DFT results

DFT (r2SCAN) run on low-density non-crystalline InGaZnO4 (mass density 5.53 g/cm³), Zn atom (bonded to 5 O; 2.57 Å from the defect) at interstitial H (charge -1; as a hydroxyl; nearest metals Zn at 2.4 Å, Zn at 2.6 Å, In at 2.8 Å, Zn at 3.2 Å and In at 3.3 Å) (remark: such values missed their lab check; a learned potential made the glass; metals trap two of the electrons, and in HSE06 such forms are almost never as stable as charge +1) finished: quadrupole coupling C_Q of ⁶⁷Zn = 16.7 MHz, field-gradient asymmetry η = 0.72